Computed values

We ran GGA-PBEsol on Ta2NbRh [P4/mmm] and found that its second-order elastic constant C13 is 174.4 GPa, its second-order elastic constant C33 is 320.4 GPa, its second-order elastic constant C44 is 72.60 GPa, its polycrystalline Poisson's ratio ν (Hill average) is 0.340, its polycrystalline P-wave velocity is 4.896 km/s and its polycrystalline transverse sound velocity is 2.410 km/s.
We ran GGA-PBEsol on K₃RbCdAs₂ [R3m, #160] and found that its second-order elastic constant C13 is 6.74 GPa, its second-order elastic constant C33 is 37.08 GPa, its second-order elastic constant C44 is 4.89 GPa, its polycrystalline Poisson's ratio ν (Hill average) is 0.288, its polycrystalline P-wave velocity is 2.969 km/s and its polycrystalline transverse sound velocity is 1.621 km/s.
When MgZn₂S₂Se [I4̄m2, #119] is calculated with GGA-PBEsol, the second-order elastic constant C13 is 55.96 GPa, the second-order elastic constant C33 is 88.20 GPa, the second-order elastic constant C44 is 34.65 GPa, the polycrystalline Poisson's ratio ν (Hill average) is 0.329, the polycrystalline P-wave velocity is 5.116 km/s and the polycrystalline transverse sound velocity is 2.582 km/s.
When HfZrMoRh [P4mm] is calculated with GGA-PBEsol, the second-order elastic constant C13 is 122.1 GPa, the second-order elastic constant C33 is 285.3 GPa, the second-order elastic constant C44 is 60.33 GPa, the polycrystalline Poisson's ratio ν (Hill average) is 0.358, the polycrystalline P-wave velocity is 4.764 km/s and the polycrystalline transverse sound velocity is 2.240 km/s.
When KGaSiS₄ [I4̄, #82] is calculated with HSE, the second-order elastic constant C13 is 17.67 GPa, the second-order elastic constant C33 is 33.56 GPa, the second-order elastic constant C44 is 13.64 GPa, the polycrystalline Poisson's ratio ν (Hill average) is 0.262, the polycrystalline P-wave velocity is 4.381 km/s and the polycrystalline transverse sound velocity is 2.488 km/s.
When Ba2MgS2Cl2 [I4/mmm] is calculated with GGA-PBEsol, the second-order elastic constant C13 is 24.53 GPa, the second-order elastic constant C33 is 75.65 GPa, the second-order elastic constant C44 is 10.80 GPa, the polycrystalline Poisson's ratio ν (Hill average) is 0.304, the polycrystalline P-wave velocity is 4.201 km/s and the polycrystalline transverse sound velocity is 2.231 km/s.
We ran HSE on SrRhZn [P6̄m2, #187] and found that its second-order elastic constant C13 is 34.71 GPa, its second-order elastic constant C33 is 66.25 GPa, its second-order elastic constant C44 is 25.12 GPa, its polycrystalline Poisson's ratio ν (Hill average) is 0.322, its polycrystalline P-wave velocity is 3.855 km/s and its polycrystalline transverse sound velocity is 1.975 km/s.
When SrInSiH [P3m1, #156] is calculated with GGA-PBEsol, the second-order elastic constant C13 is 22.81 GPa, the second-order elastic constant C33 is 53.07 GPa, the second-order elastic constant C44 is 36.30 GPa, the polycrystalline Poisson's ratio ν (Hill average) is 0.204, the polycrystalline P-wave velocity is 4.516 km/s and the polycrystalline transverse sound velocity is 2.753 km/s.
When Cd4Zn3Se7 [R3m] is calculated with GGA-PBEsol, the second-order elastic constant C13 is 38.71 GPa, the second-order elastic constant C33 is 99.86 GPa, the second-order elastic constant C44 is 16.41 GPa, the polycrystalline Poisson's ratio ν (Hill average) is 0.346, the polycrystalline P-wave velocity is 3.829 km/s and the polycrystalline transverse sound velocity is 1.857 km/s.
We ran GGA-PBEsol on FrScTe₂ [P6₃/mmc, #194] and found that its second-order elastic constant C13 is 20.93 GPa, its second-order elastic constant C33 is 66.77 GPa, its second-order elastic constant C44 is 21.03 GPa, its polycrystalline Poisson's ratio ν (Hill average) is 0.260, its polycrystalline P-wave velocity is 3.022 km/s and its polycrystalline transverse sound velocity is 1.720 km/s.
When Rb₃CdH₅ [I4/mcm, #140] is calculated with GGA-PBEsol, the second-order elastic constant C13 is 10.68 GPa, the second-order elastic constant C33 is 31.47 GPa, the second-order elastic constant C44 is 12.97 GPa, the polycrystalline Poisson's ratio ν (Hill average) is 0.219, the polycrystalline P-wave velocity is 2.948 km/s and the polycrystalline transverse sound velocity is 1.769 km/s.
When LuOH [R3̄m, #166] is calculated with GGA-PBEsol, the second-order elastic constant C13 is 72.41 GPa, the second-order elastic constant C33 is 191.4 GPa, the second-order elastic constant C44 is 66.73 GPa, the polycrystalline Poisson's ratio ν (Hill average) is 0.285, the polycrystalline P-wave velocity is 4.764 km/s and the polycrystalline transverse sound velocity is 2.611 km/s.
We ran rVV10 on Li₂TiI₆ [R3̄, #148] and found that its second-order elastic constant C13 is 8.90 GPa, its second-order elastic constant C33 is 29.96 GPa, its second-order elastic constant C44 is 7.57 GPa and its polycrystalline Poisson's ratio ν (Hill average) is 0.269.
We ran HISS on NbAu₃ [P4/mmm, #123] and found that its second-order elastic constant C13 is 148.8 GPa, its second-order elastic constant C33 is 213.3 GPa, its second-order elastic constant C44 is 71.68 GPa, its polycrystalline Poisson's ratio ν (Hill average) is 0.369, its polycrystalline P-wave velocity is 3.786 km/s and its polycrystalline transverse sound velocity is 1.726 km/s.
We ran r²SCAN on PtIr₂ [P3̄m1, #164] and found that its second-order elastic constant C13 is 206.4 GPa, its second-order elastic constant C33 is 577.2 GPa, its second-order elastic constant C44 is 149.0 GPa, its polycrystalline Poisson's ratio ν (Hill average) is 0.293, its polycrystalline P-wave velocity is 5.023 km/s and its polycrystalline transverse sound velocity is 2.719 km/s.
We ran rev-vdW-DF2 on KIrSe₂ [R3m, #160] and found that its second-order elastic constant C13 is 33.81 GPa, its second-order elastic constant C33 is 74.64 GPa, its second-order elastic constant C44 is 25.73 GPa, its polycrystalline Poisson's ratio ν (Hill average) is 0.275, its polycrystalline P-wave velocity is 3.826 km/s and its polycrystalline transverse sound velocity is 2.131 km/s.
When TbMn₂B₂ [I4/mmm, #139] is calculated with GGA-PBEsol (remark: not the ground state), the second-order elastic constant C13 is 87.21 GPa, the second-order elastic constant C33 is 202.7 GPa, the second-order elastic constant C44 is 134.3 GPa, the largest atomic spin magnetic moment is 6.034 μ_B and the polycrystalline Poisson's ratio ν (Hill average) is 0.341.
When W₂SnP [P4mm, #99] is calculated with HSEsol, the second-order elastic constant C13 is 124.4 GPa, the second-order elastic constant C33 is 285.4 GPa, the second-order elastic constant C44 is 138.9 GPa, the polycrystalline Poisson's ratio ν (Hill average) is 0.226, the polycrystalline P-wave velocity is 5.229 km/s and the polycrystalline transverse sound velocity is 3.111 km/s.
We ran GGA-PBEsol on Al₂CO [I4̄2d, #122] and found that its second-order elastic constant C13 is 120.9 GPa, its second-order elastic constant C33 is 264.1 GPa, its second-order elastic constant C44 is 121.4 GPa and its polycrystalline Poisson's ratio ν (Hill average) is 0.290.
When NbBrCl [P3m1, #156] is calculated with rVV10, the second-order elastic constant C13 is 15.72 GPa, the second-order elastic constant C33 is 45.97 GPa, the second-order elastic constant C44 is 5.21 GPa and the polycrystalline Poisson's ratio ν (Hill average) is 0.340.
When RbTl₂NbSe₄ [I4̄2m, #121] is calculated with GGA-PBEsol, the second-order elastic constant C13 is 7.68 GPa, the second-order elastic constant C33 is 30.74 GPa, the second-order elastic constant C44 is 2.49 GPa and the polycrystalline Poisson's ratio ν (Hill average) is 0.380.
We ran HSE on MgIn2SnN4 [I-42m] and found that its second-order elastic constant C13 is 118.9 GPa, its second-order elastic constant C33 is 184.5 GPa, its second-order elastic constant C44 is 97.15 GPa, its polycrystalline Poisson's ratio ν (Hill average) is 0.305, its polycrystalline P-wave velocity is 6.065 km/s and its polycrystalline transverse sound velocity is 3.214 km/s.
We ran GGA-PBEsol on RaMgSbH [P3m1, #156] and found that its second-order elastic constant C13 is 20.35 GPa, its second-order elastic constant C33 is 37.72 GPa, its second-order elastic constant C44 is 28.80 GPa, its polycrystalline Poisson's ratio ν (Hill average) is 0.220, its polycrystalline P-wave velocity is 3.377 km/s and its polycrystalline transverse sound velocity is 2.023 km/s.
We ran GGA-PBEsol on ZrGaSi2 [I4/mmm] and found that its second-order elastic constant C13 is 85.44 GPa, its second-order elastic constant C33 is 201.8 GPa, its second-order elastic constant C44 is 30.70 GPa and its polycrystalline Poisson's ratio ν (Hill average) is 0.379.
When LaYCu2O2Te2 [P4mm] is calculated with HSE, the second-order elastic constant C13 is 48.93 GPa, the second-order elastic constant C33 is 93.85 GPa, the second-order elastic constant C44 is 18.79 GPa and the polycrystalline Poisson's ratio ν (Hill average) is 0.320.
When NaKTa2S4 [P-3m1] is calculated with GGA-PBEsol, the second-order elastic constant C13 is 39.65 GPa, the second-order elastic constant C33 is 155.9 GPa, the second-order elastic constant C44 is 45.64 GPa, the polycrystalline Poisson's ratio ν (Hill average) is 0.235, the polycrystalline P-wave velocity is 5.001 km/s and the polycrystalline transverse sound velocity is 2.942 km/s.
We ran LDA on YTaO4 [I-4m2] and found that its second-order elastic constant C13 is 131.5 GPa, its second-order elastic constant C33 is 211.2 GPa, its second-order elastic constant C44 is 4.86 GPa and its polycrystalline Poisson's ratio ν (Hill average) is 0.423.
We ran GGA-PBEsol on Li₅PS [P4/mmm, #123] and found that its second-order elastic constant C13 is 26.56 GPa, its second-order elastic constant C33 is 73.34 GPa, its second-order elastic constant C44 is 49.97 GPa, its polycrystalline Poisson's ratio ν (Hill average) is 0.159, its polycrystalline P-wave velocity is 7.560 km/s and its polycrystalline transverse sound velocity is 4.816 km/s.
We ran GGA-PBEsol on TaIrRhAl [I4̄m2, #119] and found that its second-order elastic constant C13 is 201.4 GPa, its second-order elastic constant C33 is 399.1 GPa, its second-order elastic constant C44 is 88.30 GPa, its Drude ħω_p (rms average over x, y and z) is 3.380 eV, its intraband plasma frequency ωp (E ∥ ab) is 2.452 eV and its c-axis Drude plasma frequency is 4.717 eV.
We ran GGA-PBEsol on Sc₂YGaN₄ [R3m, #160] and found that its second-order elastic constant C13 is 99.77 GPa, its second-order elastic constant C33 is 395.3 GPa, its second-order elastic constant C44 is 93.31 GPa, its polycrystalline Poisson's ratio ν (Hill average) is 0.282, its polycrystalline P-wave velocity is 7.805 km/s and its polycrystalline transverse sound velocity is 4.303 km/s.
We ran GGA-PBEsol on Al₅P₄Sb [I4̄, #82] and found that its second-order elastic constant C13 is 59.75 GPa, its second-order elastic constant C33 is 116.7 GPa, its second-order elastic constant C44 is 53.95 GPa, its polycrystalline Poisson's ratio ν (Hill average) is 0.275, its hardness (Vickers, empirical estimate) is 6.279 GPa and its polycrystalline P-wave velocity is 6.818 km/s.
We ran HSE on NbRuAl₂ [P4/mmm, #123] and found that its second-order elastic constant C13 is 113.1 GPa, its second-order elastic constant C33 is 279.5 GPa, its second-order elastic constant C44 is 123.9 GPa, its polycrystalline Poisson's ratio ν (Hill average) is 0.246, its polycrystalline P-wave velocity is 6.894 km/s and its polycrystalline transverse sound velocity is 4.000 km/s.